Simulation summary

crystal, space group, system, functional, remark, result
K2NiF4-type Ca2O4Si, -, pressure: 16 GPa, HSE06, -, volume change -7.545 %
monoclinic S, "C2/c, No. 15", -, rev-vdW-DF2, -, electron effective mass 1.30 m0
CO2, Pbcn, -, LDA, -, harmonic average of the effective mass of holes over crystal directions 2.585 m0
monoclinic PdSc2Si2, "C2/m, No. 12", +2.4% [001] uniaxial strain, HSE06, -, computed bandgap 0.0 eV
monoclinic InLa4Sn3Zn4, "Pm, No. 6", -, N12, -, density of states within about 0.4 eV of the Fermi energy 0.660 states/eV per atom
rhombohedral Ge2O7Pb3, "R-3c, No. 167", -, SevenNet-0 (machine-learned potential), without LO-TO splitting, highest phonon wavenumber at q = 0 (without LO–TO splitting) 746 1/cm
orthorhombic Cl2CrF, "Immm, No. 71", -, HSE06, -, computed bandgap 3.4 eV
Cl2NbSe2, -, "isolated sheet, uniaxial strain of -2% in the sheet plane, transverse to the shortest primitive vector", PET-MAD-S 1.6 (machine-learned potential), -, energy relative to the unstrained structure 2.400 meV per atom; 2D uniaxial stress σ (positive in tension) -1.062 N/m
trigonal LuO9Sc2Y3, "P3m1, No. 156", -, MACE-MPA-0 (machine-learned potential), without LO-TO splitting, highest phonon wavenumber at q = 0 (without LO–TO splitting) 593 1/cm
hexagonal AsAuSr, "P-6m2, No. 187", -, HSE03+SOC, -, computed bandgap 0.0 eV
InGaAlN3, P3m1, -, r²SCAN, -, lowest zone-center optical phonon frequency (negative if imaginary) 96.44 1/cm
A15 Nb3Si, "Pm-3n, No. 223", (001)-plane biaxial strain: -0.75%, HSE06, -, density of states within about 0.2 eV of the Fermi energy 0.820 states/eV per atom
SrN6, P21/m, -, optB88-vdW, -, computed minimum vertical band gap 3.910 eV
CsLuS2, R-3m, -, HSE06, -, computed minimum vertical band gap 3.789 eV
Sr2IrPt3In4, P-4m2, -, HSE06, -, mean atomic volume 23 Å3/atom
tetragonal Cu2Se4Si, "I-42m, No. 121", (110)-plane biaxial strain: +1.6%, PBEsol+DMFT, -, largest persistent d-electron local moment in the paramagnet 0.025 μ_B; maximum short-time (τ = 0) d-shell moment 0.434 μ_B; quasiparticle mass renormalization 1.010